With r2SCAN+rVV10//rev-vdW-DF2, we obtain for the fragmentation of surface-bound Ir(CH2CHCH2)(CO)3 into surface-bound Ir(CH2CHCH2)(CO)2 and CO on the (211) face of iridium initially covered by 7.7 CO/nm² (surface cell area 1.82 nm²) (remark: the same calculation in rev-vdW-DF2 missed its lab check on clean surfaces' barriers; an adsorbed state may be short-lived; it may split as it lands) an activation barrier from the adsorbed reactant of 0.05 eV.
Calculations on an extra In atom in amorphous CaMgSi2O6 (charge +3, mean over cells' lowest sites) with r2SCAN meta-GGA (remark: a learned potential made the glass) yield a Bader charge of In of 2.01 e and a net spin moment of 0.0 μB.
Calculations on a free-standing HfO2 slab (parent phase: antipolar orthorhombic Pbca, orientation: (100), cation layers: 7) (pristine surface, indexed using lattice parameters 10.0, 5.2 and 5.0 Å) with r2SCAN+rVV10 (remark: not checked against measurements) yield a mean bond length of O bound to 3 cations (at the face with the higher vacuum level) of 2.06 Å and a mean Bader charge of O bound to 3 cations (at the face with the higher vacuum level) of -1.30 e.
Calculations on Ge_{Si}–Li_{i} in alpha-quartz silicon(IV) oxide (P3221) (charge 0, spin 1/2, about C1 symmetry, nucleus: O with 1 Si at 1.60 Å and 1 Ge at 1.81 Å, 1.81 Å from the atom with the most spin) with r2SCAN on HSE06 geometries (remark: this charge is never the stable one; in a test radical the isotropic part was over 25% off the all-electron value) yield an isotropic ¹⁷O hyperfine coupling a of -129 MHz and an axial ¹⁷O hyperfine coupling b (A∥ = a + 2b) of -28.7 MHz.
With r2SCAN meta-GGA, we obtain for the Cl-F pair (both atoms off-center substitutionals on Ru sites) in hexagonal Ru (elemental ruthenium) (P63/mmc) (supercell of 96 sites, Cl and F 2.94 Å apart on sites 3.79 Å apart, no host atom adjacent to both, 3 Ru around Cl, 3 Ru around F) a shortest F-Ru distance of 2.14 Å and a displacement of F off the lattice site of 0.74 Å.
With r2SCAN+rVV10//rev-vdW-DF2, we obtain for the step CH3NH* → CH3* + NH* on the tetragonal polymorph of MoSi2, (110) facet, Mo/Si-terminated (remark: the same calculation in rev-vdW-DF2 missed its lab check) an activation barrier from the adsorbed reactant of 1.60 eV.
With r2SCAN meta-GGA, we obtain for a Zn atom (bonded to 4 O and 1 H; to 5 O without the defect; 1.69 Å from the defect) at an O vacancy holding one H (charge -1; as H on metal; the missing O was bonded to 1 Ga and 2 Zn; nearest metals Ga at 1.6 Å, Zn at 1.7 Å, Zn at 2.3 Å, Zn at 3.1 Å and Zn at 3.2 Å) in amorphous multicomponent oxide with In, Ga and Zn cations in a mole ratio of 1:1:4 (remark: such values missed their lab check; a learned potential made the glass; metals trap two of the electrons, and in HSE06 such forms are almost never as stable as charge +1) a quadrupole coupling C_Q of ⁶⁷Zn of -26.9 MHz and a field-gradient asymmetry η of 0.65.
With HSE06 ΔSCF on r2SCAN+rVV10 geometries, we obtain for a Mo atom (in a molecule with no bond to the surface; bonded to 6 C) of intact adsorbed Mo(CO)6 on amorphous InGaZnO4 with 6.9 OH per nm² (coverage 0.86 per nm²) (remark: its lab check passed, but had no case like this; one small patch, and a learned potential made the glass; the surface is metastable, as it has a lower form; its calibration, in a metal, may not carry over; less sure for a transition metal in a compound) a core-level Mo 3d5/2 binding energy (from the vacuum level of the adsorbate-free surface, calibrated to one measured line) of 233.72 eV.
Calculations on SiH3 adsorbed on Mo(110) precovered with 6.2 I per nm² (1.12 nm² cell) with RPBE//rev-vdW-DF2 (remark: the same calculation in rev-vdW-DF2 missed its lab check on clean surfaces; an adsorbed state may be short-lived) yield a formation energy (against SiH4(g) and H2(g)) of 0.01 eV and a change in adsorption energy from the clean surface (positive if weaker) of 1.61 eV.
With DFT-LDA, we obtain for monoclinic HfO2, space group P21/c, with Y on 6.25% and W on 3.12% of cation sites (stress-free, Hf29Y2WO64 SQS supercell, one configuration) (remark: not checked against measurements) a shortest edge of the pseudocubic cell of 5.061 Å, a middle edge of the pseudocubic cell of 5.154 Å and a longest edge of the pseudocubic cell of 5.222 Å.
With HSE06 ΔSCF on r2SCAN+rVV10 geometries, we obtain for a C atom (in C2H5Ga; bonded to 2 H, C and Ga) of the adsorbed product of the step O-H* + O-GaEt2* → (O)2GaEt* + C2H6 (earlier: GaEt3 binds at O-H and loses Et as C2H6) on rutile SnO2(110) hydroxylated to 4.7 terminal OH and 4.7 bridging OH per nm² (coverage = 0.78/nm2) (remark: not checked against measurements; the product may have lower forms) a core-level C 1s binding-energy shift (relative to C bonded to 2 H, C and Ga in gaseous GaEt3) of -0.38 eV.
With r2SCAN meta-GGA, we obtain for the Fe_{i} defect in 4H-carborundum (P63mc) (4H phase, in the +2 charge state) (remark: such values missed their lab check; the frozen core may make Si's shifts 10 to 20% too large) an initial-state Si 2p binding-energy shift from the perfect crystal (mean over 3 atoms 2.1 Å from the defect's centre) of 1.35 eV, an initial-state Si 2p binding-energy shift from the perfect crystal (mean over 3 atoms 2.6 Å from the defect's centre) of 0.95 eV and an initial-state Si 2p binding-energy shift from the perfect crystal (mean over 3 atoms 3.6 Å from the defect's centre) of 0.76 eV.
With r2SCAN+rVV10, we obtain for a near-interface Si dangling-bond defect backed by one Si and two O in SiO2 on Si(001) (model 2) (0.9 Å into the amorphous SiO2 from interface 1, total charge 0, reaction: Si• + HF → Si-F + H) (remark: one path at one site in one model; an end point may not be fully relaxed; not checked against measurements) a reaction energy from separated reactants to separated products of -0.63 eV.
With RPBE//rev-vdW-DF2, we obtain for the reaction Al(CH3)3* → Al(CH3)2* + CH3* on Al-terminated RuAl(100) precovered with 3.1 (Cp) per nm² (surface cell area 1.61 nm²) (remark: an adsorbed state may be short-lived; the barrier may be far too high, as the path may not begin at the reactant's lowest pose) a reverse activation barrier from the separately adsorbed products of 2.03 eV.
With HSE06 on r2SCAN+rVV10 geometries, we obtain for holmium-doped HfO2, monoclinic P21/c polymorph, 12.5% cation-site substitution, 3.12% of O sites vacant as compensation (stress-free, Hf28Ho4O62 SQS supercell, one configuration) (remark: not checked against measurements; 4f levels left out) a highest filled level relative to the polar Pca21 phase's (aligned at the anions) of -0.02 eV and a lowest empty level relative to the polar Pca21 phase's (aligned at the anions) of -0.13 eV.
Calculations on dissociation of adsorbed Si3H8 into SiH3SiH2SiH2* and H* on Si-terminated WSi2(112) (tetragonal phase) bearing 9.6 CO per nm² (surface cell area 1.24 nm²) with RPBE//rev-vdW-DF2 (remark: the layer has a lower arrangement that the search missed; the surface itself rearranges; counts from the reactant's rearranged layer; the top may be too high, as its layer is in a higher form than the reactant's; the search may have missed a lower arrangement of the layer; may include a further rebuilding of the surface; the layer is metastable; only an estimate, as no saddle converged; it binds differently on the clean surface) yield an energy of the transition state less that on the clean surface, both relative to the gas of 1.22 eV.
Calculations on AlH3(N(CH3)3) adsorbed on Al/Ir-terminated IrAl(110) precovered with 2.9 CH2CHCH2 per nm² (1.02 nm² cell) with rev-vdW-DF2 (remark: a bond is so stretched that an adsorbate may be little more than its pieces) yield a shortest bond from adsorbate Al to surface Ir of 2.48 Å, a shortest bond from adsorbate Al to surface Al of 2.72 Å, a shortest bond from adsorbate H to surface Ir of 1.65 Å, a Al-N bond length within the adsorbate of 2.08 Å, a longest C-N bond length within the adsorbate of 1.49 Å and a longest Al-H bond length within the adsorbate of 2.01 Å.
With DD-r2SCAN, we obtain for O_{C}–V_{C} in cubic C (carbon) (Fd-3m) (lowest formation energy configuration for each q) a lowest principal value of the elastic dipole (positive if it expands the crystal) (charge 0) of -1.3 eV, a middle principal value of the elastic dipole (positive if it expands the crystal) (charge 0) of -1.3 eV and a highest principal value of the elastic dipole (positive if it expands the crystal) (charge 0) of 6.8 eV.
Calculations on Be on Ga's site next to Te on As's site in zinc-blende GaAs (F-43m) (charge 0) with r2SCAN meta-GGA (remark: such values missed their lab check, which had only other elements; one k-point can split like atoms by about 0.3 eV) yield an initial-state Ga 2p binding-energy shift from the perfect crystal (mean over 3 atoms 3.3 Å from the defect's centre) of 0.22 eV, an initial-state Ga 2p binding-energy shift from the perfect crystal (mean over 5 atoms 4.1 Å from the defect's centre) of -0.02 eV and an initial-state Ga 2p binding-energy shift from the perfect crystal (mean over 3 atoms 4.9 Å from the defect's centre) of -0.09 eV.
Calculations on zinc replacing one tantalum atom 0.9 Å below the nitrogen-terminated (10-11) face of ε-phase TaN with rev-vdW-DF2 (remark: this method missed its lab check on pure metals) yield a substitution energy (Zn taken from solid Zn, Ta returned to solid Ta) of 2.22 eV and a segregation energy (from the like site 3.3 Å deep, negative if this site is favored) of -1.25 eV.
Calculations on an intermediate of the gas-phase ligand exchange Nb(N(CH3)2)5 + BH3 → NbH(N(CH3)2)4 + BH2N(CH3)2 (singlet, with both the reactant and the product bonds) with ωB97X-D3(BJ) yield a Nb-N distance (bond that the reaction breaks) of 2.32 Å, a Nb-N Mayer bond order (bond that the reaction breaks) of 0.33, a B-H distance (bond that the reaction breaks) of 1.28 Å, a B-H Mayer bond order (bond that the reaction breaks) of 0.59, a Nb-H distance (bond that the reaction forms) of 1.99 Å and a Nb-H Mayer bond order (bond that the reaction forms) of 0.37.
Calculations on gaseous IrBr2 (name: iridium dibromide) with G0W0@ωB97X-D3(BJ)//ωB97X-D3(BJ) (remark: not checked against measurements) yield a binding energy of occupied level 13 (counted from the highest, with levels of like energy grouped) of 24.3 eV and a binding energy of occupied level 14 (counted from the highest, with levels of like energy grouped) of 24.8 eV.
Calculations on a surface N atom (bonded to H and 3 Ga; level with the adsorbate-free surface's top heavy atom) beside the adsorbed product of the step NH3 → NH2* + H* (NH3 dissociates at a bond to H) on bare GaN (10-10) substrate (coverage = 1.01/nm2) with r2SCAN+rVV10 (remark: the product may have lower forms) yield a bond length N-H of 1.02 Å, a shortest bond length N-Ga of 1.95 Å and a longest bond length N-Ga of 1.96 Å.
With r2SCAN molecular dynamics, we obtain for the recoil ejection of H from the surface of OH-bearing amorphous Al2O3, rearranged (individual trajectory of hydrogen recoiling perpendicularly outward from the very top of the slab, initial kinetic energy 6.896 eV, 1 H–O bond to the surface, 0 K, 1.11 nm² cell) (remark: a learned potential made the glass) a magnetic moment within the H's atomic spheres (at 1.53 fs) of 0.00 μB, a magnetic moment within the H's atomic spheres (at 3.38 fs) of 0.00 μB, a magnetic moment within the H's atomic spheres (at 6.3 fs) of 0.27 μB, a magnetic moment within the H's atomic spheres (at 11.68 fs) of 0.36 μB and a magnetic moment within the H's atomic spheres (at 19.29 fs) of 0.38 μB.
Calculations on rearranged, initially bare β-Si3N4(0001) with 2.0 N/nm² each replaced by 3 Br (1.50 nm² surface cell) with r2SCAN+rVV10 (remark: a rebuilt layer, which a real surface needn't reach) yield a mean Bader charge before the modification (surface Si bonded to 1 Br of the added atoms) of 3.09 e, a mean Bader charge after the modification (surface Si bonded to 1 Br of the added atoms) of 3.11 e, a mean length of the intact back bonds to N before the modification (surface Si bonded to 1 Br of the added atoms) of 1.771 Å and a mean length of the intact back bonds to N after the modification (surface Si bonded to 1 Br of the added atoms) of 1.732 Å.
With HSE06 on r2SCAN geometries, we obtain for a Zn atom (bonded to 4 O at 1.87 to 2.06 Å) in amorphous oxide of Ga and Zn in the atomic ratio 1:2 (melt-quench model no. 4, without defects) (remark: such values missed their lab check; a learned potential made the glass) a quadrupole coupling C_Q of ⁶⁷Zn of -24.5 MHz.
Calculations on an N atom (bonded to 3 Si at 1.67 to 1.73 Å; 4.3 Å from the defect's centre; 3.7 Å into the amorphous Si3N4 from the other interface) at interstitial H (charge -1; 4.6 Å into the amorphous Si3N4 from the interface) in a stack of Si3N4/Si(001) stack with r2SCAN ΔSCF on HSE06 geometries (remark: atoms' shifts narrowly missed their lab check; one small model of the interface) yield a core-level N 1s binding-energy shift (relative to the mean line inside the amorphous Si3N4 without the defect) of -0.72 eV.
With HSE06-D3(BJ)//r2SCAN+rVV10, we obtain for the reaction SiH2CH3* → SiH(CH3)* + H* (decomposition of an adsorbed fragment; the group's H moves to a surface Ge atom that is two bonds from its site, and its Si atom bonds to a surface Ge atom that is two bonds from its site) at the two atoms of one dimer (Ge-SiH2CH3 and Ge-H) on clean Ge(001)-(2×1) apart from the reaction site (2.56 nm² surface cell) (remark: r2SCAN+rVV10 missed its lab check on barriers; may be too high, as neighbouring dimers tilt alike at a saddle) an activation barrier of 0.98 eV and a reverse barrier of 0.77 eV.
Calculations on an O atom (bonded to 2 In and 2 Zn; 2.58 Å from the defect) at interstitial H (charge -1; as H on metal; nearest metals In at 1.8 Å, In at 2.0 Å, Zn at 2.5 Å, Zn at 2.7 Å and In at 2.9 Å) in amorphous multicomponent oxide with In, Ga and Zn cations in a mole ratio of 5:1:3 with r2SCAN meta-GGA (remark: such values missed their lab check; a learned potential made the glass; usually not the lowest form at this charge) yield a quadrupole coupling C_Q of ¹⁷O of -2.12 MHz and a field-gradient asymmetry η of 0.74.
With HSE06 hybrid DFT, we obtain for a Ga atom (bonded to 3 N at 1.94 to 1.98 Å; 1.9 Å from the defect's centre; 4.0 Å into the Al0.25Ga0.75N from the interface at the N face (000-1) of Al0.25Ga0.75N) at an N vacancy (charge +1; 3.3 Å into the Al0.25Ga0.75N from the interface at the N face (000-1) of Al0.25Ga0.75N) in a stack of Si3N4/Al0.25Ga0.75N structure with polar interfaces (remark: one small model of the interface) an intrinsic-atomic-orbital (IAO) charge of Ga (ground state) of 0.64 e.
With HSE06 hybrid DFT, we obtain for C_{Si}–In_{Si} in diamond cubic elemental silicon (Fd-3m) (μ_tot(q = 0) = 1 μB, μ_tot(q = -1) = 0 μB) (remark: depends on the cell's size; such values missed their lab check) an effective phonon energy (charge 0, along the 0/-1 configuration coordinate) of 20 meV, a relaxation energy (charge -1, from the geometry of charge 0) of 0.07 eV, a Huang Rhys factor (charge -1, from the geometry of charge 0) of 2.6, an effective phonon energy (charge -1, along the 0/-1 configuration coordinate) of 28 meV and an emission width at 0 K (electron capture at charge 0) of 0.12 eV.
Calculations on the Ir_{Ge} defect in cristobalite-like germanium(IV) selenide (I-42d) with DD-RSH-CAM (remark: a further charge may be stable) yield a highest stable charge of 1 e.